Calculated properties

BEEF-vdW predicts that the (010) surface of Y3Sc7 in C2/m (9.4 Å film) has a work function Φ of 2.99 eV. PBEsol+D3(BJ) predicts that the (0001) surface of Cu₃In in P6₃/mmc, No. 194 (4.3 Å thin film) has a work function Φ of 4.53 eV. r2SCAN predicts that the (010) surface of NbRh in P2₁/m, No. 11 (9.1 Å thin film) has a work function Φ of 4.50 eV. optPBE-vdW gives the (10-10) surface of Sc₃As₂S in P-3m1, No. 164 (6.5 Å thin film) a work function Φ of 3.96 eV. optPBE-vdW gives the (110) surface of WCr5 in C2/m (11.0 Å film) a work function Φ of 4.32 eV. rev-vdW-DF2 gives the (100) surface of LaIr₂SnSb in P4/nmm, No. 129 (4.4 Å thin film) a work function Φ of 3.83 eV. HSE06 predicts that the (10-10) surface of IrRhPd in P-3m1, No. 164 (9.4 Å thin film) has a work function Φ of 5.07 eV. LDA predicts that a sheet of NbMo₃S₄Se₄ in Cm, No. 8 (thickness of 2 layers) has a work function Φ of 5.85 eV.